Simulation summary

Within r2SCAN, an In atom (bonded to 4 O and 1 H; to 4 O without the defect; 1.89 Å from the defect) at an O vacancy holding two H (charge 0; as two H on metals; the missing O was bonded to 1 In, 1 Ga and 1 Zn; nearest metals Zn at 2.6 Å, In at 2.6 Å, Ga at 2.7 Å, Zn at 2.9 Å and Zn at 3.2 Å) in amorphous InGaZnO4 with a low mass density of 5.53 g cm⁻³ (remark: such values missed their lab check, which had only other elements; a learned potential made the glass) is found to have an indium-115 quadrupolar coupling C_Q of -229 MHz and an EFG asymmetry parameter η of 0.72.
Within HSE06 on r2SCAN geometries, an In atom (bonded to 5 O; 3.12 Å from the defect) at interstitial H (charge -1; as a hydroxyl; nearest metals Zn at 2.5 Å, Ga at 2.8 Å, In at 2.8 Å, In at 3.0 Å and In at 3.0 Å) in a-In–Ga–Zn–O with cation ratio In:Ga:Zn = 2:1:1 (remark: such values missed their lab check, which had only other elements; a learned potential made the glass; it may ionize in a larger cell; metals trap two of the electrons, and in HSE06 such forms are almost never as stable as charge +1; the sign means little, as η is near 1) is found to have an indium-115 quadrupolar coupling C_Q of -158 MHz.
Within r2SCAN, an In atom (bonded to 5 O; 3.63 Å from the defect) at an O vacancy (charge 0; the missing O was bonded to 4 In; nearest metals In at 1.7 Å, In at 1.9 Å, In at 2.4 Å, In at 2.7 Å and In at 3.5 Å) in amorphous In-Ga-Zn oxide (In:Ga:Zn = 4:1:1) (remark: such values missed their lab check, which had only other elements; a learned potential made the glass) is found to have an indium-115 quadrupolar coupling C_Q of 326 MHz and an EFG asymmetry parameter η of 0.33.
An In atom (bonded to 6 O; 3.91 Å from the defect) at interstitial H (charge +1; as a hydroxyl; nearest metals In at 2.7 Å, In at 2.8 Å, In at 2.8 Å, In at 3.0 Å and In at 3.0 Å) in amorphous In-Ga oxide (In:Ga = 3:1) was studied in r2SCAN (remark: such values missed their lab check, which had only other elements; a learned potential made the glass; includes a lasting rearrangement of the glass), where its indium-115 quadrupolar coupling C_Q equals -180 MHz and its EFG asymmetry parameter η equals 0.85.